DFT-HSE06 run on Sn2NiF6 (tin nickel fluoride) [No. 147], free-standing 2D crystal, 2 layers finished: conduction band minimum below the vacuum level = 2.83 eV
DFT-PBEsol run on Mn-Pd-Sn compound Mn2Pd6Sn [No. 2], titanium substitutional on manganese, 1 in 8 finished: ΔE_sub = -1.48 eV